crystal, case, theory, remark, result
"Si(100)-(2×1), with one H on each dimer atom", "etch step (*Si)2(*SiH)SiH + F(g) → (*Si)2(*SiH)Si• + HF(g) (F• taking H), 1.18 nm² cell", HSE06-D3(BJ)//r²SCAN+rVV10, this method missed its lab check on barriers; no saddle was found; semilocal DFT tends to lower or remove radicals' barriers, "overall barrier (largest rise from any state to a later one, desorption included) 0.15 eV"
amorphous InGaZnO₄ with a low mass density of 5.53 g cm⁻³, "Zn atom (neighbours O at 1.94, 1.99 and 2.02 Å; H at 1.65 Å; nearest metal Zn at 2.92 Å; 1.65 Å from the defect) at interstitial H (charge -1; as H on metal; nearest metals Zn at 1.7 Å, Zn at 1.7 Å, Ga at 3.3 Å, Zn at 3.5 Å and In at 3.7 Å)", r²SCAN, such values missed their lab check; a learned potential made the glass; usually not the lowest form at this charge, quadrupole coupling C_Q of ⁶⁷Zn -10.8 MHz; field-gradient asymmetry η 0.61
defect complex of an oxygen vacancy and an added fluorine atom near the a-SiO₂/a-InGaZnO₄ heterointerface, 2.2 Å into the amorphous InGaZnO4 from interface 1, r²SCAN, one site in one model; not checked against measurements, binding energy (positive if bound) relative to a free F atom (charge +1 before and after) 6.24 eV
3-hexyne adsorbed on bare Ru(0001), "coverage 0.99 per nm², intact", r²SCAN+rVV10, -, deformation energy of the surface 0.26 eV; deformation energy of the adsorbate 3.51 eV; interaction energy of the deformed adsorbate and surface -7.35 eV; nonlocal dispersion term of the adsorption energy -0.71 eV
iodine transfer from adsorbed SiI₃ to the Si-terminated TiSi(210) surface (b < c < a setting) to form adsorbed SiI₂, -, rev-vdW-DF2, this method missed its lab check; an adsorbate has partly split; further bonds break past the saddle, activation barrier from the adsorbed reactant 0.05 eV
elementary step HCOOH* + I* → HCOO* + HI* on Mo(110), -, RPBE//rev-vdW-DF2, not checked against measurements, reaction energy (each species adsorbed separately) 1.31 eV
monoclinic HfO₂, "vacancy on O's site, fourfold O site, charge +2, no free-carrier scattering, 1e20 defects/cm³, averaged over directions", PBEsol (partly with r²SCAN force constants) + T-matrix and Boltzmann transport, the same calculation in r2SCAN missed its lab check on dopants that give free carriers; the defect's scattering is probably a little low; the host's anharmonic force constants fit less well than usual; a lower structure may have been missed; this charge state may not be the stable one, lattice thermal conductivity at 200 K 15.1 W/(m K); lattice thermal conductivity at 400 K 8.00 W/(m K); lattice thermal conductivity at 600 K 5.65 W/(m K)
an extra Au atom in amorphous Ti37Al27C36, "relaxed from the largest voids, mean over sites", RPBE on r²SCAN geometries, not checked against measurements; a learned potential made the glass, solution energy (against bulk Au) -0.34 eV